r2SCAN+rVV10 predicts that SnCsI$_2$Cl [Cm] has an electron mass (along b) of 0.14 m_e, an electron mass (along a) of 0.14 m_e and an electron mass (along c) of 1.2 m_e.
r2SCAN meta-GGA gives MnKP [P4/nmm] an electron mass (in the ab plane) of 1.6 m_e and an electron mass (along c) of 1.5 m_e.